Formula & Symmetry & Method & Volume per atom [Å³ per atom] \\
\hline
Mg2Pb3S3Se2 & R3m & r2SCAN & 24.1 \\